Calculated properties

The reaction Mo(PhEt)2 → C16H19Mo* + H* (by C-H scission; Mo(PhEt)2 = bis(ethylbenzene)molybdenum) at a full inhibitor layer of (dimethylamino)trimethylsilane (bound by SiMe3(NMe2) → SiC5H14N* + ½ H2; 2.0 per nm²) on W(110) (clean surface) (1.48 nm² cell) was studied in optB88-vdW//r2SCAN+rVV10 (remark: not checked against measurements; a structure isn't fully relaxed; other bonds change too; the inhibitors move aside, over an unknown barrier), where its E(adsorbed products) − E(separated reactants) equals 0.69 eV.
Within r2SCAN on r2SCAN+rVV10 geometries, the reaction Si-O + HF → Si-F + H-O of one molecule with one Si-O bond in densified amorphous SiO2 (at one 1.63 Å bond picked as typical, with the attacked Si bonded to 4 O, and the leaving O to 2 Si at an angle of 148° to the bond) (remark: the same calculation in r2SCAN+rVV10 missed its lab check on reaction energies; the glass is a bond-switching model) is found to have an E(product) − E(empty glass) − E(free molecule) of 0.48 eV.
Rh(CH2CHCHCH2)* + O* -> Rh(CH2CHCCH2)* + OH* on Rh (211) was studied in r2SCAN+rVV10//rev-vdW-DF2 (remark: this method puts whole depositions too far uphill; the slab's lower magnetic state isn't used), where its ΔE_rxn (species adsorbed separately) equals -0.05 eV.
The etch step *TiCl2 + *O + HF(g) + H2O(g) → *TiCl2-F + *O-H + H2O(g) (HF splitting its H-F bond over TiCl2 and O, with H2O as the proton's relay) on rutile TiO2(110) after chlorination to a terminal Cl density of 2.6/nm² and a bridging Cl density of 2.6/nm² (at a site where one Ti atom starts bonded to O at 1.83, O at 1.84, O at 1.96, O at 2.01, Cl at 2.47, Cl at 2.50 Å, 1.15 nm² cell) was studied in r2SCAN+rVV10 (remark: not checked against measurements; includes the strain of a crowded layer; other bonds change too; sensitive to the slab's thickness; the product isn't quite the equation's), where its ΔE (separated reactants → separated products) equals -0.64 eV, its reaction energy to the adsorbed products, referenced to the separated reactants, excluding desorption equals -1.51 eV and its energy to desorb the gaseous product equals 0.87 eV.
The reaction InMe3 → InMe2* + Me* (dissociative adsorption) on clean (110) surface of Mo (1.12 nm² cell) was studied in RPBE//r2SCAN+rVV10 (remark: not checked against measurements), where its energy of the product at the best site found, relative to the separated reactants equals -1.52 eV.
Within rev-vdW-DF2, *RuO(OH) → *RuO2 + *H over Ru(0001) (remark: this method puts whole depositions too far uphill) is found to have a ΔE_rxn (species adsorbed separately) of -0.04 eV.
Within rev-vdW-DF2 on r2SCAN+rVV10 geometries, the reaction Si-Si + NH3 → Si-NH2 + H-Si of one molecule with one Si-Si bond in a-SiOₓ (x = 1.5, Si44O66 model) (at one 2.29 Å bond picked as typical, with the attacked Si bonded to 2 O and 2 Si, and the leaving Si to 1 O and 3 Si at angles of 101°, 104° and 110° to the bond) (remark: the same calculation in r2SCAN+rVV10 missed its lab check on reaction energies; the glass is a bond-switching model) is found to have an E(product) − E(empty glass) − E(free molecule) of 0.61 eV.
Within optB88-vdW//rev-vdW-DF2, the dissociation of adsorbed Ir(acac)3 into adsorbed Ir(acac)2 and adsorbed acac on Ir(211) (acac: acetylacetonate) (remark: this method puts whole depositions too far uphill) is found to have a ΔE_rxn (species adsorbed separately) of -3.03 eV.
Within RPBE//rev-vdW-DF2, the AlH(CH3)2Cl* + Ti(CH3)Cl2* ⟶ Al(CH3)2Cl* + TiH(CH3)Cl2* step at the Al-terminated γ-TiAl (110) slab (remark: this method puts whole depositions too far uphill; a bond is so stretched that an adsorbate may be little more than its pieces; may include the slab's own magnetism) is found to have a ΔE_rxn (species adsorbed separately) of -0.55 eV.
CCHCHO* + O* -> CCHCO* + OH* on Cu (111) was studied in RPBE//rev-vdW-DF2 (remark: not checked against measurements), where its ΔE_rxn (species adsorbed separately) equals 0.06 eV.
Within RPBE//rev-vdW-DF2, MoBr4* + SiI3* -> MoBr3* + SiBrI3* on Si-terminated tetragonal MoSi2 (112) (remark: this method puts whole depositions too far uphill) is found to have a ΔE_rxn (species adsorbed separately) of -0.61 eV.
Within r2SCAN+rVV10//rev-vdW-DF2, TiHNF* → TiHF* + N* on TiN(100) (N/Ti-terminated) (remark: this method puts whole depositions too far uphill) is found to have a ΔE_rxn (species adsorbed separately) of 2.98 eV.
The reaction GeH2(g) → GeH2* (addition to dangling bonds; the Ge atom bridges the two sites) at the two atoms of one dimer (bare Ge and bare Ge) on otherwise hydrogen-terminated Si(001) 2x1 surface (2.36 nm² cell) was studied in RPBE//r2SCAN+rVV10 (remark: not checked against measurements), where its energy of the product relative to the separated reactants equals -1.90 eV.
The reaction HfCp2Cl2 → Hf(C5H5)2Cl* + Cl* (HfCp2Cl2 = dichlorobis(cyclopentadienyl)hafnium) on a-WO3 with 4.1 OH/nm² (W native oxide model) (1.46 nm² cell) was studied in r2SCAN+rVV10 (remark: not checked against measurements; one patch of a glass that a learned potential made), where its E(adsorbed products) − E(separated reactants) equals -0.95 eV.
Cl loss from SiCl3N(C(CH3)(NCH3))(CH3)* to give SiCl2N(C(CH3)(NCH3))(CH3)* + Cl* on the Ni-terminated (100) facet of δ-Ni2Si (axis order b < a < c) was studied in r2SCAN+rVV10//rev-vdW-DF2 (remark: not checked against measurements; a lower, chelated state may have been missed), where its ΔE_rxn (species adsorbed separately) equals -1.51 eV.
dissociation of adsorbed CN into C and N adatoms on the Si-terminated Mo3Si(110) surface was studied in optB88-vdW//rev-vdW-DF2 (remark: not checked against measurements), where its ΔE_rxn (species adsorbed separately) equals 0.36 eV.
Within rev-vdW-DF2, the reaction CH3C(CH2)N* → CH3CCH2* + N* on N-terminated ε-TaN(10-11) (remark: not checked against measurements) is found to have a ΔE_rxn (species adsorbed separately) of -0.13 eV.
Within optB88-vdW//rev-vdW-DF2, Al(C2H5)Cl2* → AlCl2* + C2H5* on Al-terminated θ-CuAl2(001) (remark: this method puts whole depositions too far uphill) is found to have a ΔE_rxn (species adsorbed separately) of 0.09 eV.
the surface reaction cyclo[CH2CH2CHCHCH](ads) → CpH(ads) + H(ads) on RuAl(100) with Al termination was studied in rev-vdW-DF2 (remark: not checked against measurements), where its ΔE_rxn (species adsorbed separately) equals 0.11 eV.
The reaction O-H* + MoCl5 → O-MoCl4* + HCl at a full inhibitor layer of benzenethiol (bound by PhSH + OH* → C6H5S* + H2O; 2.7 per nm²) on a-Al2O3 slab with 7.2 surface OH per nm² (1.11 nm² cell) was studied in HSE06-D3(BJ)//r2SCAN+rVV10 (remark: not checked against measurements; one patch of a glass that a learned potential made; the separated products may be too high; the slab has a lower form), where its reaction energy between isolated reactants and isolated products equals -1.42 eV.
the surface reaction AlI* ⟶ Al* + I* on the Al/Sc-terminated Al3Sc(111) slab was studied in optB88-vdW//rev-vdW-DF2 (remark: this method puts whole depositions too far uphill), where its ΔE_rxn (species adsorbed separately) equals -0.24 eV.
CH2_ads → CH_ads + H_ads on silicon-terminated tetragonal WSi2(112) was studied in r2SCAN+rVV10//rev-vdW-DF2 (remark: not checked against measurements; the surface itself rearranges), where its ΔE_rxn (species adsorbed separately) equals -0.39 eV.
The reaction N-H* + MoCl5 → N-MoCl4* + HCl at a full inhibitor layer of CF3C2H4SH (bound by CF3C2H4SH + NH2* → C3H4SF3* + NH3; 3.4 per nm²), less one molecule per cell, on amorphous Si3N4 surface with 4.3 NH2 nm⁻² and 4.3 NH nm⁻² (1.16 nm² cell) was studied in optB88-vdW//r2SCAN+rVV10 (remark: not checked against measurements; its edge-sharing tetrahedra may be unusually reactive; one patch of a glass that a learned potential made; the reference layer relaxed to a lower form; the slab has a lower form), where its reaction energy between isolated reactants and isolated products equals -0.15 eV.
Within RPBE//rev-vdW-DF2, H loss from adsorbed CHCHCHCC to give CCHCHCC* and H* on β-Mo2N(001) with Mo/N termination (remark: not checked against measurements) is found to have a ΔE_rxn (species adsorbed separately) of 0.29 eV.
The reaction Ru(dmbd)(CO)3 → Ru(dmbd)(CO)2* + CO (Ru(dmbd)(CO)3 = tricarbonyl(2,3-dimethylbutadiene)ruthenium) on a-HfO2 slab with 6.7 surface OH per nm² (1.19 nm² cell) was studied in optB88-vdW//r2SCAN+rVV10 (remark: not checked against measurements; one patch of a glass that a learned potential made; other bonds change too), where its E(adsorbed products) − E(separated reactants) equals 0.26 eV, its reaction energy between isolated reactants and isolated products equals 0.48 eV and its ΔE_des (gaseous product) equals 0.23 eV.
the elementary step SiI* + H* → HI* + Si* on CoSi2(111) with Si termination was studied in optB88-vdW//rev-vdW-DF2 (remark: not checked against measurements), where its ΔE_rxn (species adsorbed separately) equals 1.23 eV.
Within optB88-vdW//rev-vdW-DF2, B–O bond cleavage in adsorbed BO, leaving B* and O*, on NbSi2(10-12) with Si termination (remark: not checked against measurements; the surface itself rearranges) is found to have a ΔE_rxn (species adsorbed separately) of -0.78 eV.
Within r2SCAN+rVV10, the reaction Si-H* + SiHCl3 → Si-Cl* + SiH2Cl2 on H-passivated Si(100)-2×1 with each dimer atom bonded to one H (1.18 nm² cell) (remark: not checked against measurements) is found to have an E(adsorbed products) − E(separated reactants) of -0.22 eV, a reaction energy between isolated reactants and isolated products of 0.03 eV and a ΔE_des (gaseous product) of 0.25 eV.